Q: What does DFT (PBEsol) give for B4 Ga1 P4 Sb1 [No. 44]?
A: The transverse speed of sound in a polycrystal is 4.938 km/s and the elastic Debye temperature is 669.1 K.

Q: What does DFT (PBEsol) give for Ge1 H6 K2 Si1 [No. 6]?
A: The transverse speed of sound in a polycrystal is 2.106 km/s and the elastic Debye temperature is 277.9 K.

Q: What does SevenNet-l3i5 (machine-learned potential) give for Na2SnZrSeS3 [Pm]?
A: The transverse speed of sound in a polycrystal is 2.081 km/s and the elastic Debye temperature is 240.0 K.

Task: estimate the DFT (PBEsol) result for K1 Na5 O2 S1 [No. 8].
Answer: transverse speed of sound in a polycrystal 2.638 km/s and elastic Debye temperature 315.3 K

Q: What does DFT (PBEsol) give for La3 O10 Pd4 Y1 [No. 6]?
A: The transverse speed of sound in a polycrystal is 2.700 km/s and the elastic Debye temperature is 380.4 K.

Q: What does DFT (PBEsol) give for SrCu4Ag [R3m]?
A: The transverse speed of sound in a polycrystal is 1.766 km/s and the elastic Debye temperature is 232.8 K.

Q: What does MACE-MPA-0 (machine-learned potential) give for Cd1 Na2 S3 Se1 Sn1 [No. 1]?
A: The transverse speed of sound in a polycrystal is 1.607 km/s and the elastic Debye temperature is 176.1 K.

Task: estimate the EAM (force field) result for Co5 Cu6 Pt1 [No. 189].
Answer: transverse speed of sound in a polycrystal 2.357 km/s and elastic Debye temperature 347.8 K